Bi2Cu2O2TeSe (space group P4mm) | r2SCAN with spin–orbit coupling (remark: The undoped crystal's own electrons and holes change the coefficient by 10 μV/K or more up to 10²⁰ per cm³ at 300 K, up to 10²⁰ at 600 K and up to 10²¹ at 900 K, and the second set's often at heavier doping and lower temperature too. Those values, of which some even have their sign reversed, hang on the gap, and on giving electrons and holes the same relaxation time. r2SCAN usually makes a gap too narrow. HSE06 gives these bands a gap of 0.25 eV) | undoped electrical conductivity over relaxation time along the a axis at 300 K: 3.9 ×10¹⁸ per Ω m s | undoped electrical conductivity over relaxation time along the a axis at 600 K: 11 ×10¹⁸ per Ω m s | undoped electrical conductivity over relaxation time along the a axis at 900 K: 19 ×10¹⁸ per Ω m s | intrinsic σ/τ along c at 300 K: 0.23 ×10¹⁸ per Ω m s | intrinsic σ/τ along c at 600 K: 0.82 ×10¹⁸ per Ω m s | intrinsic σ/τ along c at 900 K: 2.9 ×10¹⁸ per Ω m s
Ga2Se2S (space group Cc), electrons | r2SCAN with spin–orbit coupling | Seebeck coefficient at 600 K and a carrier concentration of 1e+18 cm⁻³: -398 μV K⁻¹ | Seebeck coefficient at 600 K and a carrier concentration of 1e+19 cm⁻³: -209 μV K⁻¹ | Seebeck coefficient at 600 K and a carrier concentration of 1e+20 cm⁻³: -74 μV K⁻¹
SrBa2B6O12 (space group R-3c, No. 167), conduction-band electrons | HSE06 with spin–orbit coupling | Seebeck coefficient at 600 K and a carrier concentration of 1e+18 cm⁻³: -513 μV K⁻¹ | Seebeck coefficient at 600 K and a carrier concentration of 1e+19 cm⁻³: -317 μV K⁻¹ | Seebeck coefficient at 600 K and a carrier concentration of 1e+20 cm⁻³: -140 μV K⁻¹
BaCeO3 (space group Pm-3m) | r²SCAN (remark: has imaginary modes) | most imaginary phonon frequency: -161 cm-1 | maximum phonon frequency: 738 cm-1 | highest LO phonon frequency at Γ: 639 cm-1
Zn3Ba2As2O2 (space group I4/mmm, No. 139) | HSE06 with spin–orbit coupling | thermopower of the undoped material at 600 K assuming DOS-proportional scattering: -639 μV K⁻¹ | thermopower of the undoped material at 900 K assuming DOS-proportional scattering: -479 μV K⁻¹
Pt2RbS3 (space group R-3m, No. 166) | r²SCAN | Rb phonon band center: 63 cm-1 | Pt phonon band center: 129 cm-1 | S phonon band center: 296 cm-1
elpasolite BiNaCs2F6, conduction-band electrons | r2SCAN with spin–orbit coupling | Seebeck coefficient at 600 K and a carrier concentration of 1e+18 cm⁻³: -677 μV K⁻¹ | Seebeck coefficient at 600 K and a carrier concentration of 1e+19 cm⁻³: -479 μV K⁻¹ | Seebeck coefficient at 600 K and a carrier concentration of 1e+20 cm⁻³: -284 μV K⁻¹ | Seebeck coefficient at 600 K and a carrier concentration of 1e+21 cm⁻³: -110 μV K⁻¹
GaCa3N3 (space group P6_3/m, No. 176), 600 K | r²SCAN | median free path ℓ of the phonons that carry heat: 23 nm | v_median of heat-carrying phonons: 3.9 km/s | κ-weighted median phonon relaxation time: 6.0 ps
PbIn4Sr3 (space group Cmcm, No. 63) | HSE06 with spin–orbit coupling | undoped c-axis Seebeck coefficient at 300 K: -20 μV K⁻¹ | undoped c-axis Seebeck coefficient at 600 K: -29 μV K⁻¹ | undoped c-axis Seebeck coefficient at 900 K: -20 μV K⁻¹
ZrP2S6 (space group Fdd2, No. 43) | HSE | high-frequency relative permittivity: 4.67 | refractive index: 2.16 | birefringence Δn: 0.374 | normal-incidence reflectance below the band gap: 0.135 | electronic contribution to the polarizability: 31.3 Å³ per formula unit
HfMnO4 (space group P2/c, No. 13) | r2SCAN+U and HSE06 | largest ωLO among the polar modes: 778 cm-1
struvite-type KMgAsO4·6H2O, conduction-band electrons | r2SCAN with spin–orbit coupling | peak τ-scaled power factor σS²/τ at 300 K: 3.0 ×10¹⁰ W/(m K² s) | peak τ-scaled power factor σS²/τ at 600 K: 8.3 ×10¹⁰ W/(m K² s) | peak τ-scaled power factor σS²/τ at 900 K: 15 ×10¹⁰ W/(m K² s)
CaAl2Ge2O8 (space group P-3), holes | HSE06 with spin–orbit coupling (remark: The holes are so heavy that they may hop rather than move in bands, which the calculation assumes) | Seebeck coefficient at 300 K and a carrier concentration of 1e+18 cm⁻³: 771 μV K⁻¹ | Seebeck coefficient at 300 K and a carrier concentration of 1e+19 cm⁻³: 573 μV K⁻¹ | Seebeck coefficient at 300 K and a carrier concentration of 1e+20 cm⁻³: 374 μV K⁻¹ | Seebeck coefficient at 300 K and a carrier concentration of 1e+21 cm⁻³: 175 μV K⁻¹
Bi2CaO4 (space group C2/m, No. 12), 300 K | r2SCAN+rVV10 | frequency at which the normalised accumulated lattice thermal conductivity reaches 50%: 50 cm-1 | frequency at which the normalised accumulated lattice thermal conductivity reaches 90%: 228 cm-1
Cr3Mn3O8 (space group C2/m, No. 12), 300 K | r2SCAN+U | phonon thermal conductivity in the a direction inside one 100 nm grain: 11 W/m-K | b-axis κph within one 100 nm crystallite: 11 W/m-K | c-axis lattice thermal conductivity of a single 100 nm grain: 11 W/m-K
MgCaSrAsP (space group Cmc2_1, No. 36), 300 K | r2SCAN+rVV10 | upper cut-off frequency enclosing 50% of the integrated spectral thermal conductivity κ(ω) for 100 nm grains: 66 cm-1 | upper cut-off frequency enclosing 90% of the integrated spectral thermal conductivity κ(ω) for 100 nm grains: 180 cm-1
BiInNi2Ti2 (space group I-42d, No. 122) | r²SCAN | static relative permittivity: 31
Li2In2SiS6 (space group Cc), at 300 K | r²SCAN | lattice thermal conductivity κL in the a direction: 2.4 W/m-K | lattice thermal conductivity along [010]: 1.6 W/m-K | κph ∥ c: 2.5 W/m-K
Cd3HgO4 (space group Pmn2_1, No. 31), 300 K | r²SCAN | median free path ℓ of the phonons that carry heat: 4.4 nm | v_median of heat-carrying phonons: 1.3 km/s | κ-weighted median phonon relaxation time: 3.4 ps
pyrite-type NiSe2 (space group Pa-3, No. 205) | r²SCAN | maximum phonon frequency: 266 cm-1 | DOS-weighted average phonon frequency ωav: 162 cm-1 | ΘD from the first moment of the phonon DOS: 310 K | largest phonon band gap: 40 cm-1 | ZPVE: 30.1 meV atom⁻¹ | specific heat at constant volume at 298 K: 0.327 J/g·K [lab value: Debye temperature 297 K (calorimetric, low-temperature limit)]
K2CrCl5·H2O (space group Pnma, No. 62) | r2SCAN+U | u_rms(O) along a at 298 K: 0.144 Å | root mean square displacement (RMSD) of O along the crystallographic b axis at 298 K: 0.153 Å | rms vibrational amplitude of oxygen in the c direction at 298 K: 0.172 Å | u_rms(H) along a at 298 K: 0.211 Å | root mean square displacement (RMSD) of H along the crystallographic b axis at 298 K: 0.182 Å | rms vibrational amplitude of hydrogen in the c direction at 298 K: 0.218 Å
MgAg2SiS4 (space group I-42m, No. 121) | r²SCAN | Ag phonon band center: 68 cm-1 | Mg phonon band center: 238 cm-1 | Si phonon band center: 381 cm-1 | S phonon band center: 258 cm-1
AlCs3Te3 (space group P2_1/c, No. 14) | r2SCAN+rVV10 | averaged Cs self-IFC: 24 N/m | averaged Al self-IFC: 128 N/m | averaged Te self-IFC: 70 N/m
GaNi2Y2 (space group Immm, No. 71) | r²SCAN | vF,rms: 0.44 ×10⁶ m/s | ω_log: 14 meV | coupling-weighted RMS phonon energy: 16 meV | EPC constant λ × second moment of the phonon energy ⟨ω²⟩: 97 meV² | median phonon energy weighted by α²F(ω)/ω: 15 meV | maximum phonon energy: 26 meV